DFT results

Calculations on the reaction Si2H6* → 2 SiH3* on Mo(110) precovered with 5.3 Cl per nm² (1.12 nm² cell) with harmonic transition-state theory on optB88-vdW//rev-vdW-DF2 (remark: the same calculation in rev-vdW-DF2 missed its lab check on clean surfaces' barriers; the layer rearranges into a higher form than its reference, and a lower one may exist) yield a log10 of the backward rate constant in site⁻¹ s⁻¹ at 300 °C and unit coverages of 2.9 and a log10 of the unblocked reaction probability per gas-surface encounter at 300 °C (no blocking by the layer) of 0.0. With harmonic transition-state theory on rev-vdW-DF2, we obtain for the reaction step from WCl5* and AlH3Cl* to WHCl5* and AlH2Cl* on the W(110) facet (remark: this method missed its lab check on barriers; a pose with a barely broken bond is lower; the barrier may be far too high, as the path may not begin at the reactant's lowest pose; only an estimate, as no saddle converged) a log10 of the backward rate constant in site⁻¹ s⁻¹ at 300 °C and unit coverages of 6.6.